Q: What does r2SCAN give for a (010)-oriented SSc5Se4 surface [Immm] (10.7 Å film)?
A: The γ_surf is 0.46 J m⁻².

Q: What does PBEsol give for the Hf_Ta defect (15-fold site) in CGaTa3 [Cmcm] (1 in 18)?
A: The ΔE_sub is -0.32 eV.

Task: estimate the r2SCAN result for Ti2WTa2C5 [R-3m].
Answer: a 3.105 Å and lattice constant c 37.96 Å

Task: estimate the HSE06 result for a neutral In vacancy (site 3 of 5) in Ca3MgIn12 [P4/mmm] (32-atom cell, from the pure elements) (remark: doubtful: it includes the strain energy of another functional's geometry).
Answer: defect formation enthalpy ΔHf 0.56 eV

Task: estimate the PBEsol result for the (100) surface of LiFeCl4 [I-4] (8.4 Å film).
Answer: γ_surf 0.07 J m⁻²

Q: What does r2SCAN give for the C_i⁰ defect in La3ScSn12 [P4/mmm] (32-atom cell)?
A: The maximum host-atom displacement is 0.170 Å.

Task: estimate the r2SCAN result for a (010)-oriented HfO8RuW2 surface [Cmm2] (3.4 Å film).
Answer: γ_surf 1.10 J m⁻²

Q: What does HSE06 give for a (110)-oriented AgNbZr2 surface [P4/mmm] (4.8 Å film)?
A: The calculated Eg is 0.00 eV.